compound & symmetry & method & ΔH$_{f}$ [eV atom⁻¹] \\
\hline
K$_{2}$PtP$_{2}$ & Cmcm, No. 63 & DFT-PBE & -0.57 \\